Relaxed structures from a DFT study of these cases:
- C on O's site with added H near the interface of amorphous Al2O3 on amorphous In3GaZn2O8
- C on O's site near the interface of amorphous Al2O3 on amorphous In3GaZn2O8

They can include metastable forms and reference structures, such as a clean host or a free molecule. Learned potentials proposed many of the starting structures, and made any amorphous part.

A periodic cell (Al52CGa10In30O157Zn20, charge +2), relaxed in r2SCAN:
270
Lattice="11 0 0 0 11 0 0 0 26.1985" pbc="T T T"
O 0.34 10.081 0.226
O 7.56 9.481 0.257
In 8.24 3.506 0.443
O 5.552 7.164 0.632
In 2.565 3.751 0.666
Zn 6.958 0.237 0.842
Zn 3.605 0.343 0.794
O 9.246 5.176 0.997
Ga 5.737 5.273 1.062
In 3.484 7.462 1.115
In 9.419 9.139 1.097
O 5.993 3.183 1.179
O 1.343 7.746 1.168
O 3.864 5.223 1.432
In 0.102 6.046 1.417
Zn 0.063 2.42 1.647
O 9.199 2.224 1.737
O 3.284 9.679 1.751
O 3.298 2.038 1.923
Zn 1.351 9.735 1.968
O 1.06 3.966 2.288
O 5.862 0.101 2.448
O 9.466 7.493 2.381
O 0.873 0.798 2.603
O 8.86 10.538 2.603
Zn 8.461 5.749 2.69
In 5.324 2.108 2.809
O 6.535 5.636 2.765
O 3.991 7.268 3.178
Zn 4.136 5.191 3.426
Ga 2.353 1.554 3.489
Ga 10.328 0.118 3.55
Zn 8.891 2.732 3.556
O 0.593 6.512 3.598
O 0.231 9.448 3.609
In 4.322 9.488 3.561
O 7.17 1.981 3.933
O 9.451 4.523 3.99
Ga 10.211 7.734 4.088
O 4.697 3.52 4.224
In 7.286 10.731 4.171
O 3.615 0.422 4.276
In 0.654 4.446 4.318
Zn 2.341 7.133 4.27
O 6.165 8.969 4.278
In 6.4 6.918 4.558
O 10.067 1.53 4.668
O 2.655 5.301 4.827
O 1.776 2.576 4.915
O 8.538 7.15 4.965
O 2.973 8.743 5.186
Zn 1.197 9.492 5.317
In 6.33 2.898 5.611
O 8.877 10.218 5.594
O 6.832 5.007 5.682
O 10.879 8.089 5.851
O 6.399 0.569 6.031
In 8.948 5.045 6
Zn 4.344 0.535 6.054
In 3.151 3.874 6.155
O 0.095 4.808 6.326
O 5.141 6.954 6.264
In 9.167 1.066 6.538
Zn 1.185 1.563 6.525
O 4.538 2.404 6.654
O 8.186 2.99 6.733
In 8.908 8.447 6.802
O 1.337 10.638 6.809
Zn 0.391 6.563 7.031
In 3.865 8.297 7.093
Zn 5.802 5.488 7.285
O 9.334 6.462 7.568
O 4.333 10.356 7.637
O 10.694 1.715 7.716
O 2.096 2.875 7.74
O 1.799 7.74 7.832
O 7.145 8.811 7.881
In 6.457 10.821 8.032
O 4.118 4.731 8.072
Ga 0.926 9.454 8.124
O 8.319 0.709 8.506
O 10.201 9.054 8.605
In 3.95 2.57 8.715
In 7.667 2.869 8.776
O 6.777 4.848 8.895
O 5.869 1.736 9.012
In 0.38 3.071 9.058
Zn 8.54 5.728 9.123
O 4.318 8.064 9.195
O 9.475 4.018 9.567
In 6.495 8.134 9.722
Zn 2.144 7.529 9.796
O 1.808 9.661 9.771
In 3.958 10.166 9.818
In 4.675 5.284 10.007
O 3.188 1.153 10.089
Ga 10.029 8.143 10.245
O 6.114 10.162 10.254
In 9.117 0.461 10.401
O 8.404 7.225 10.354
O 1.707 3.764 10.485
Zn 1.459 0.341 10.64
O 0.38 6.931 10.578
O 10.904 1.498 10.657
O 4.497 3.353 10.789
O 7.868 2.136 10.905
Zn 5.88 1.916 10.999
O 5.877 6.573 11.035
O 3.069 6.349 11.067
O 9.38 9.622 11.233
Ga 2.883 2.698 11.595
In 8.981 3.73 11.595
In 1.345 5.348 11.851
O 3.912 9.62 11.917
Zn 7.719 6.911 12.221
In 4.406 7.529 12.24
O 1.966 1.174 12.421
Zn 5.839 10.269 12.404
O 10.753 3.627 12.601
O 5.454 1.138 12.684
O 7.857 5.008 12.676
O 0.383 8.909 12.73
Ga 0.236 1.763 12.759
O 6.267 8.393 12.764
O 9.755 0.631 13.017
O 2.682 3.965 12.974
Ga 9.564 9.71 13.129
O 8.772 8.056 13.501
In 2.884 9.97 13.696
O 0.627 5.772 13.792
C 0.983 8.792 13.797
O 3.414 7.727 13.981
Ga 6.111 1.915 14.2
O 5.79 3.773 14.198
Zn 3.957 4.261 14.296
Al 7.581 4.284 14.289
O 7.9 2.446 14.384
Al 0.019 4.164 14.405
O 0.407 2.327 14.603
O 6.521 10.496 14.633
In 7.1 8.489 14.675
Al 0.745 7.077 14.944
O 9.371 4.531 14.965
O 9.776 10.056 15.018
In 9.323 1.123 15.228
O 7.276 5.751 15.387
O 4.085 5.73 15.766
Al 3.668 7.639 15.791
O 3.26 9.491 15.807
O 5.375 1.526 15.926
O 10.227 7.203 15.894
Al 8.982 5.922 15.998
O 5.624 7.673 15.998
O 3.102 3.388 16.149
O 0.824 4.336 16.115
O 1.988 6.869 16.125
Al 6.262 0.019 16.288
Al 1.169 2.528 16.278
Al 5.758 5.849 16.393
Al 9.848 8.92 16.358
Al 2.444 5.116 16.504
Al 1.994 10.342 16.606
O 8.135 8.477 16.663
O 7.91 0.417 16.817
O 1.98 1.052 16.796
O 10.379 2.111 16.87
Al 4.595 2.794 16.923
O 0.423 9.592 17.042
O 5.694 4.188 17.226
O 5.581 9.816 17.403
O 8.85 5.062 17.546
Al 6.602 8.254 17.539
Al 9.494 3.41 17.586
O 3.841 7.728 17.85
O 7.853 2.831 17.986
O 6.627 6.384 18.004
Al 7.164 4.483 18.192
O 2.437 5.251 18.299
O 2.666 10.25 18.305
Al 7.868 1.14 18.416
O 4.196 1.995 18.438
Al 4.172 9.363 18.365
O 1.406 2.645 18.729
Al 2.527 1.172 18.75
Al 0.848 9.588 18.823
Al 2.702 6.898 18.904
O 6.427 0.541 19.211
O 10.137 3.468 19.242
O 1.338 7.947 19.201
Al 1.223 4.36 19.289
O 6.834 8.531 19.297
O 9.321 0.855 19.397
O 10.178 9.092 19.365
O 0.835 0.256 19.536
Al 10.878 1.844 19.522
O 0.068 5.693 19.487
Al 7.216 6.805 19.753
O 7.488 4.767 19.928
Al 10.678 7.404 19.949
Al 5.059 1.547 19.995
Al 9.43 5.022 20.016
O 8.947 6.793 20.016
O 4.524 9.356 20.16
Al 9.447 10.345 20.329
O 3.327 0.926 20.433
Al 6.356 9.98 20.359
O 3.435 6.719 20.508
O 5.922 6.402 20.913
O 5.903 2.84 20.98
O 1.92 4.285 20.962
O 7.947 10.221 21.13
O 0.463 1.944 21.25
Al 4.803 7.768 21.302
O 5.531 0.375 21.422
Al 6.117 4.643 21.374
Al 0.955 0.232 21.516
O 2.05 9.831 21.525
Al 3.773 10.502 21.504
O 9.833 4.647 21.687
Al 2.972 5.525 21.713
O 0.126 7.424 21.664
O 10.41 10.445 21.768
O 6.14 8.796 21.988
Al 1.378 3.085 22.159
Al 6.49 1.677 22.335
O 4.377 4.584 22.253
Al 1.673 8.171 22.417
Al 0.095 5.765 22.599
O 3.591 8.252 22.575
O 8.155 2.284 22.708
Al 7.518 9.57 22.717
O 1.873 6.312 22.831
O 7.172 4.857 22.864
O 2.778 2.422 23.042
Al 8.792 4.073 23.01
O 3.952 10.893 23.322
O 1.023 0.471 23.425
O 0.636 4.056 23.372
O 8.957 8.893 23.498
Al 10.413 9.999 23.46
O 7.001 0.086 23.594
Al 4.147 3.411 23.561
O 5.579 2.385 23.717
O 9.812 5.882 23.838
Al 2.652 0.871 23.919
O 0.734 8.84 23.875
O 4.973 6.431 24.087
Al 4.119 7.905 24.22
Al 8.535 1.513 24.293
Al 6.522 5.762 24.268
Al 5.387 10.797 24.381
Al 9.218 7.376 24.468
O 9.828 0.327 24.583
O 9.324 3.342 24.623
O 5.369 9.088 24.822
O 7.521 7.116 24.869
Al 0.042 3.866 25.005
O 4 3.385 25.334
Al 0.516 0.62 25.389
O 2.795 8.056 25.351
O 2.328 0.612 25.583
Al 5.674 2.575 25.627
O 6.568 4.6 25.6
Al 1.007 8.423 25.644
O 7.448 1.774 25.684
O 10.255 7.785 25.821
O 5.166 0.759 25.855
O 0.447 2.342 25.883
Al 6.526 8.218 25.856
O 1.014 4.967 25.986

A periodic cell (Al52CGa10In30O157Zn20, charge +2), relaxed in r2SCAN:
270
Lattice="11 0 0 0 11 0 0 0 26.1985" pbc="T T T"
O 0.315 10.081 0.225
O 7.533 9.472 0.27
In 8.221 3.495 0.437
O 5.532 7.162 0.635
In 2.549 3.751 0.677
Zn 6.912 0.231 0.818
Zn 3.573 0.351 0.793
O 9.235 5.164 0.989
Ga 5.725 5.274 1.062
In 3.461 7.459 1.098
In 9.396 9.131 1.104
O 5.978 3.182 1.186
O 1.32 7.745 1.162
O 3.854 5.22 1.438
In 0.09 6.039 1.417
Zn 0.053 2.397 1.645
O 9.186 2.217 1.729
O 3.279 9.678 1.74
O 3.301 2.039 1.935
Zn 1.345 9.734 1.958
O 1.052 3.942 2.292
O 9.468 7.482 2.394
O 5.868 0.096 2.458
O 0.879 0.781 2.606
O 8.882 10.524 2.62
Zn 8.472 5.725 2.692
In 5.324 2.107 2.824
O 6.54 5.64 2.765
O 3.988 7.277 3.155
Zn 4.165 5.211 3.43
Ga 2.356 1.536 3.493
Zn 8.907 2.74 3.544
In 4.351 9.48 3.53
Ga 10.345 0.094 3.577
O 0.608 6.497 3.594
O 0.26 9.432 3.624
O 7.187 1.984 3.92
O 9.476 4.524 3.998
Ga 10.242 7.726 4.091
O 4.732 3.543 4.244
In 7.317 10.724 4.16
O 3.638 0.412 4.264
In 0.682 4.43 4.322
Zn 2.351 7.13 4.252
O 6.189 8.963 4.281
O 10.103 1.55 4.648
In 6.46 6.915 4.56
O 2.671 5.302 4.828
O 1.812 2.562 4.929
O 8.586 7.152 4.994
O 3.003 8.733 5.173
Zn 1.235 9.491 5.329
In 6.392 2.889 5.618
O 8.954 10.221 5.573
O 6.905 4.99 5.682
O 10.934 8.075 5.863
Zn 4.403 0.512 6.023
O 6.46 0.562 6.009
In 9.005 5.049 6.023
In 3.222 3.862 6.125
O 5.169 6.893 6.226
O 0.134 4.798 6.333
In 9.259 1.072 6.522
Zn 1.266 1.563 6.571
O 4.59 2.373 6.636
O 8.252 2.973 6.743
In 8.99 8.449 6.806
O 1.384 10.632 6.826
Zn 0.459 6.548 7.038
In 3.919 8.261 7.045
Zn 5.884 5.47 7.283
O 9.416 6.47 7.607
O 4.426 10.307 7.573
O 2.158 2.902 7.744
O 10.758 1.706 7.761
O 1.847 7.737 7.847
O 7.203 8.771 7.828
In 6.542 10.795 7.989
O 4.212 4.705 8.066
Ga 1.002 9.456 8.16
O 8.41 0.644 8.463
In 4.033 2.559 8.69
O 10.257 9.131 8.678
In 7.775 2.843 8.792
O 6.873 4.842 8.895
O 5.972 1.727 8.975
In 0.452 3.087 9.085
O 4.405 8.024 9.134
Zn 8.63 5.729 9.174
O 9.531 4 9.608
In 6.583 8.096 9.676
In 4.064 10.131 9.731
Zn 2.3 7.532 9.798
O 1.899 9.657 9.794
O 3.311 1.08 9.966
In 4.774 5.263 9.998
O 6.263 10.131 10.201
In 9.325 0.33 10.273
Ga 10.172 8.148 10.294
O 8.524 7.284 10.371
O 1.78 3.827 10.482
Zn 1.594 0.407 10.604
O 0.529 6.973 10.636
O 10.992 1.49 10.686
O 4.588 3.321 10.778
O 7.995 1.974 10.89
Zn 5.966 1.825 10.952
O 5.997 6.557 11.005
O 3.195 6.338 11.069
O 9.882 9.65 11.392
Ga 2.969 2.834 11.614
In 9.034 3.59 11.637
O 4.117 9.534 11.782
In 1.405 5.412 11.874
Zn 7.855 6.873 12.234
In 4.566 7.458 12.27
Zn 6 10.217 12.347
O 2.141 1.295 12.358
O 5.501 1.073 12.636
O 10.815 3.629 12.608
O 7.886 4.944 12.624
O 6.436 8.352 12.781
Ga 0.416 1.795 12.855
O 2.755 4.1 12.965
O 10.083 0.562 13.287
Ga 9.79 9.647 13.291
O 8.939 7.993 13.485
In 3.109 10.023 13.47
O 0.58 5.841 13.785
O 3.505 7.84 13.924
O 5.781 3.751 14.147
Ga 6.078 1.892 14.171
O 0.664 8.797 14.195
O 7.884 2.405 14.321
Zn 3.971 4.297 14.347
Al 7.569 4.264 14.251
Al 0.028 4.21 14.416
O 0.625 2.474 14.601
C 1.292 9.882 14.578
O 6.382 10.463 14.635
In 7.235 8.546 14.706
O 9.348 4.527 14.937
Al 0.614 7.105 14.973
O 9.374 9.975 15.123
In 9.234 1.081 15.277
O 7.236 5.732 15.356
O 4.042 5.771 15.745
Al 3.646 7.693 15.737
O 3.126 9.493 15.787
O 5.289 1.541 15.888
Al 8.926 5.883 16.008
O 1.952 6.933 16.048
O 10.141 7.192 15.968
O 5.598 7.694 15.967
O 3.046 3.436 16.167
O 0.773 4.428 16.16
Al 6.14 0.019 16.28
Al 1.178 2.608 16.301
Al 5.722 5.872 16.369
Al 2.397 5.187 16.493
Al 9.723 8.899 16.487
Al 1.764 10.394 16.486
O 7.781 0.414 16.83
O 10.31 2.155 16.779
O 8.034 8.414 16.759
O 1.904 1.097 16.856
Al 4.53 2.799 16.923
O 0.235 9.627 17.131
O 5.63 4.193 17.185
O 5.458 9.834 17.403
O 8.762 5.026 17.541
Al 9.396 3.373 17.596
Al 6.456 8.247 17.551
O 3.809 7.747 17.848
O 7.745 2.807 17.975
O 6.536 6.367 18.007
Al 7.077 4.471 18.19
O 2.418 5.293 18.291
O 2.529 10.247 18.267
Al 7.772 1.124 18.431
O 4.126 2.004 18.437
Al 4.045 9.4 18.357
Al 2.436 1.167 18.725
O 1.316 2.677 18.751
Al 0.793 9.596 18.848
Al 2.678 6.928 18.913
O 6.336 0.53 19.225
O 1.281 7.934 19.197
O 9.98 3.42 19.261
Al 1.237 4.39 19.292
O 6.738 8.522 19.304
O 9.248 0.838 19.382
O 10.127 9.071 19.426
O 0.015 5.65 19.485
O 0.753 0.271 19.574
Al 10.798 1.858 19.568
Al 7.157 6.799 19.742
O 7.411 4.756 19.926
Al 10.627 7.378 19.95
Al 4.976 1.547 20.001
Al 9.367 4.992 20.015
O 8.893 6.766 19.991
O 4.438 9.368 20.156
Al 9.389 10.345 20.341
O 3.251 0.92 20.422
Al 6.279 9.98 20.36
O 3.392 6.724 20.516
O 5.876 6.407 20.925
O 5.836 2.837 20.983
O 1.906 4.292 20.968
O 7.878 10.22 21.123
O 0.402 1.962 21.283
Al 4.753 7.777 21.293
O 5.456 0.379 21.434
Al 6.07 4.644 21.373
Al 0.89 0.242 21.531
O 1.978 9.83 21.532
Al 3.702 10.501 21.507
O 9.781 4.647 21.695
Al 2.94 5.538 21.734
O 0.078 7.403 21.663
O 10.335 10.474 21.793
O 6.074 8.807 21.989
Al 1.35 3.095 22.163
Al 6.435 1.675 22.327
O 4.34 4.592 22.271
Al 1.62 8.168 22.419
Al 0.051 5.76 22.607
O 3.541 8.258 22.571
O 8.104 2.275 22.699
Al 7.464 9.566 22.712
O 1.831 6.319 22.843
O 7.128 4.85 22.864
O 2.744 2.423 23.046
Al 8.74 4.053 23.003
O 3.895 10.884 23.332
O 0.98 0.474 23.442
O 0.607 4.064 23.374
O 8.902 8.884 23.496
Al 10.354 9.991 23.47
O 6.96 0.085 23.594
Al 4.112 3.409 23.569
O 5.539 2.378 23.721
Al 2.61 0.878 23.928
O 9.788 5.879 23.859
O 0.679 8.836 23.874
O 4.936 6.441 24.097
Al 4.083 7.917 24.212
Al 8.487 1.498 24.282
Al 6.483 5.76 24.266
Al 5.343 10.801 24.375
Al 9.182 7.372 24.473
O 9.779 0.317 24.594
O 9.286 3.334 24.611
O 5.339 9.092 24.823
O 7.486 7.108 24.871
Al 0.003 3.873 25.005
O 3.972 3.385 25.341
O 2.76 8.068 25.344
Al 0.474 0.622 25.384
O 2.29 0.632 25.595
Al 5.647 2.58 25.631
O 6.538 4.593 25.597
Al 0.972 8.426 25.641
O 7.413 1.771 25.681
O 10.218 7.79 25.825
O 5.136 0.758 25.857
O 0.399 2.343 25.878
Al 6.497 8.217 25.853
O 0.994 4.96 25.991

A periodic cell (Al52CGa10In30O157Zn20, charge +3, net moment 1 μB), relaxed in r2SCAN:
270
Lattice="11 0 0 0 11 0 0 0 26.1985" pbc="T T T"
O 0.341 10.093 0.225
O 7.557 9.484 0.269
In 8.24 3.506 0.447
O 5.547 7.165 0.62
In 2.566 3.76 0.666
Zn 6.941 0.24 0.832
Zn 3.6 0.358 0.798
O 9.26 5.173 0.986
Ga 5.74 5.28 1.056
In 3.484 7.47 1.11
In 9.418 9.147 1.106
O 6.002 3.194 1.183
O 1.347 7.758 1.168
O 3.869 5.228 1.435
In 0.112 6.056 1.415
Zn 0.067 2.434 1.643
O 9.203 2.228 1.744
O 3.292 9.689 1.748
O 3.312 2.05 1.933
Zn 1.359 9.745 1.96
O 1.069 3.973 2.29
O 9.48 7.492 2.386
O 5.867 0.112 2.455
O 0.883 0.81 2.601
O 8.879 10.542 2.619
Zn 8.479 5.744 2.678
In 5.337 2.119 2.811
O 6.551 5.645 2.755
O 4.01 7.28 3.172
Zn 4.152 5.201 3.422
Ga 2.363 1.556 3.488
In 4.348 9.499 3.545
Ga 10.348 0.129 3.554
Zn 8.914 2.741 3.561
O 0.615 6.52 3.602
O 0.25 9.456 3.61
O 7.192 1.983 3.935
O 9.474 4.533 3.991
Ga 10.236 7.742 4.087
O 4.714 3.531 4.237
In 7.309 10.738 4.168
O 3.614 0.417 4.286
In 0.675 4.455 4.318
Zn 2.365 7.141 4.264
O 6.192 8.979 4.261
In 6.433 6.933 4.533
O 10.097 1.542 4.68
O 2.675 5.311 4.83
O 1.795 2.579 4.922
O 8.568 7.165 4.977
O 3.014 8.743 5.193
Zn 1.238 9.495 5.296
In 6.364 2.901 5.606
O 8.898 10.234 5.608
O 6.87 5.005 5.656
O 10.916 8.099 5.854
O 6.402 0.557 6.028
In 8.978 5.064 5.998
Zn 4.358 0.529 6.053
In 3.19 3.857 6.123
O 0.12 4.798 6.338
O 5.211 6.992 6.264
In 9.208 1.076 6.548
Zn 1.213 1.555 6.524
O 4.577 2.396 6.653
O 8.216 2.99 6.745
In 8.944 8.458 6.796
O 1.397 10.638 6.792
Zn 0.427 6.563 7.019
In 3.896 8.297 7.089
Zn 5.853 5.499 7.245
O 9.374 6.479 7.574
O 4.345 10.376 7.685
O 10.742 1.655 7.768
O 2.147 2.843 7.75
O 1.834 7.74 7.833
O 7.191 8.836 7.896
O 4.155 4.744 8.02
In 6.487 10.831 8.022
Ga 0.971 9.461 8.103
O 8.343 0.721 8.514
O 10.248 9.08 8.605
In 4.005 2.593 8.697
In 7.685 2.884 8.78
O 6.822 4.876 8.87
O 5.883 1.718 9.028
In 0.422 3.064 9.052
Zn 8.591 5.736 9.127
O 4.355 8.021 9.192
O 9.521 4.016 9.572
In 6.537 8.154 9.72
O 1.881 9.68 9.741
Zn 2.187 7.515 9.784
In 3.991 10.179 9.829
In 4.726 5.395 9.912
Ga 10.076 8.148 10.224
O 3.172 1.271 10.298
O 6.115 10.167 10.276
In 9.204 0.479 10.373
O 1.753 3.846 10.421
O 8.447 7.25 10.355
O 0.418 6.923 10.56
O 0.003 1.495 10.741
O 4.628 3.464 10.707
Zn 1.491 0.243 10.771
O 7.916 2.133 10.89
Zn 5.935 1.942 11.01
O 5.92 6.606 11.041
O 3.098 6.336 11.09
O 9.535 9.653 11.237
Ga 3.019 2.837 11.431
In 9.029 3.716 11.6
In 1.342 5.346 11.833
O 3.898 9.612 11.905
Zn 7.733 6.905 12.205
In 4.423 7.528 12.245
Zn 5.837 10.287 12.419
O 10.797 3.559 12.6
O 7.866 4.999 12.638
O 1.748 0.57 12.706
O 5.444 1.159 12.672
O 0.48 8.737 12.693
Ga 0.226 1.654 12.825
O 6.258 8.411 12.777
O 2.666 3.792 12.948
O 9.633 0.652 13.034
Ga 9.519 9.754 13.133
O 8.775 8.086 13.472
In 2.818 9.979 13.625
O 0.664 5.709 13.783
C 0.923 8.593 13.796
O 3.36 7.778 13.951
O 5.77 3.782 14.149
Ga 6.095 1.925 14.198
Zn 3.918 4.168 14.305
Al 7.561 4.291 14.252
O 7.873 2.463 14.415
Al 0.006 4.113 14.388
O 0.378 2.29 14.633
O 6.536 10.514 14.62
In 7.096 8.49 14.672
O 9.363 4.552 14.904
Al 0.689 6.95 15.003
O 9.819 10.048 15.012
In 9.268 1.113 15.25
O 7.25 5.761 15.35
O 4.056 5.742 15.706
O 3.113 9.586 15.67
Al 3.63 7.658 15.762
O 5.351 1.528 15.919
O 10.181 7.178 15.912
Al 8.945 5.883 15.988
O 5.584 7.686 15.966
O 3.103 3.391 16.136
O 0.825 4.346 16.089
O 1.972 6.871 16.134
Al 6.24 0.023 16.276
Al 1.094 2.537 16.326
Al 5.727 5.854 16.354
Al 9.827 8.916 16.367
Al 2.454 5.109 16.495
O 8.102 8.498 16.646
Al 1.926 10.373 16.639
O 7.885 0.401 16.829
O 1.926 1.077 16.834
O 10.315 2.13 16.875
Al 4.574 2.785 16.934
O 0.381 9.592 17.074
O 5.651 4.202 17.197
O 5.53 9.817 17.364
O 8.783 5.012 17.515
Al 6.566 8.257 17.524
Al 9.395 3.363 17.645
O 3.799 7.776 17.804
O 7.748 2.798 18.007
O 6.591 6.392 17.975
Al 7.101 4.476 18.191
O 2.461 5.261 18.288
O 2.649 10.248 18.296
Al 7.82 1.109 18.44
Al 4.164 9.383 18.392
O 4.157 2.005 18.452
O 1.344 2.677 18.724
Al 2.482 1.185 18.773
Al 2.704 6.915 18.891
Al 0.827 9.583 18.857
O 6.372 0.507 19.211
O 1.316 7.928 19.188
O 10.005 3.422 19.291
Al 1.268 4.383 19.299
O 6.802 8.533 19.281
O 9.29 0.829 19.397
O 10.167 9.079 19.395
O 0.819 0.274 19.532
O 0.048 5.649 19.468
Al 10.829 1.851 19.555
Al 7.195 6.802 19.738
O 7.447 4.775 19.918
Al 10.664 7.377 19.942
Al 5.027 1.541 20.011
Al 9.402 5.001 20.031
O 8.932 6.774 19.98
O 4.501 9.353 20.169
Al 9.427 10.332 20.347
O 3.297 0.92 20.444
Al 6.332 9.971 20.379
O 3.427 6.727 20.497
O 5.908 6.407 20.909
O 5.887 2.833 20.98
O 1.935 4.287 20.965
O 7.925 10.216 21.139
O 0.454 1.954 21.261
Al 4.793 7.766 21.313
O 5.505 0.371 21.433
Al 6.101 4.644 21.374
Al 0.941 0.242 21.537
O 2.019 9.825 21.509
Al 3.747 10.489 21.524
O 9.813 4.663 21.704
Al 2.973 5.537 21.718
O 0.112 7.406 21.654
O 10.392 10.461 21.78
O 6.127 8.795 21.987
Al 1.379 3.093 22.167
Al 6.477 1.672 22.34
O 4.374 4.59 22.253
Al 1.654 8.172 22.416
Al 0.087 5.768 22.615
O 3.577 8.275 22.569
O 8.144 2.279 22.704
Al 7.501 9.567 22.731
O 1.871 6.324 22.831
O 7.162 4.859 22.859
O 2.778 2.432 23.045
Al 8.77 4.057 23.007
O 3.932 10.894 23.335
O 1.023 0.479 23.429
O 0.635 4.068 23.371
O 8.945 8.893 23.505
Al 10.396 10 23.47
O 6.987 0.09 23.595
Al 4.145 3.419 23.566
O 5.572 2.388 23.719
Al 2.647 0.89 23.932
O 9.831 5.888 23.872
O 0.719 8.841 23.871
O 4.971 6.452 24.058
Al 4.114 7.922 24.216
Al 8.531 1.519 24.295
Al 6.515 5.77 24.262
Al 5.375 10.808 24.386
Al 9.216 7.379 24.483
O 9.822 0.333 24.586
O 9.313 3.345 24.616
O 5.37 9.097 24.82
O 7.517 7.118 24.871
Al 0.027 3.894 25.005
O 4 3.396 25.337
O 2.791 8.071 25.347
Al 0.506 0.637 25.395
O 2.318 0.643 25.596
Al 5.675 2.589 25.628
O 6.56 4.601 25.591
Al 1.004 8.435 25.644
O 7.444 1.779 25.685
O 10.251 7.801 25.832
O 5.162 0.77 25.86
O 0.429 2.361 25.879
Al 6.525 8.225 25.856
O 1.02 4.98 25.986
